Simulation summary

Task: estimate the DFT (PBE) result for SnGe4Si (P3m1).
Answer: density of states within about 0.4 eV of the Fermi level 0.066 states/eV per atom

Q: What does DFT (PBEsol) give for TiCoGe (P$\bar{6}$2m)?
A: The density of states within about 0.4 eV of the Fermi level is 0.774 states/eV per atom, the spin polarisation near the Fermi level is 2.85 % and the largest spin moment on one atom is 0.129 μB.

Task: estimate the DFT (PBE) result for O substituting for N in CaGaN (P4/nmm) (1/8 substitution) (remark: doubtful: the k-mesh, or the interpolation on it, may be too coarse).
Answer: density of states within about 0.4 eV of the Fermi level 0.132 states/eV per atom

Q: What does DFT (PBE) give for neutral Ta on the Ti site in TiSiTaC$_3$ (Imm2) (calculated in a cell of 30 atoms)?
A: The density of states within about 0.4 eV of the Fermi level is 0.382 states/eV per atom.